GaIn5Te8 (I-4, no. 82), +3% uniaxial strain along [001]
functional: PBEsol
DOS near EF (about ±0.4 eV): 0.294 states/eV per atom
strain energy per atom: 2.292 meV/atom
axial stress under uniaxial loading (tensile positive): 0.758 GPa

Zr3Sc6SO2 (C2/m, no. 12), +4.5% shear strain between [001] and [010]
functional: r2SCAN+SOC
DOS near EF (about ±0.4 eV): 0.860 states/eV per atom

GaPdZrLi (P-43m, no. 215), on the lattice of LiZrPdAl
functional: r2SCAN+rVV10
DOS near EF (about ±0.4 eV): 0.265 states/eV per atom

In13C2 (R-3m)
functional: HSE06
DOS near EF (about ±0.4 eV): 0.291 states/eV per atom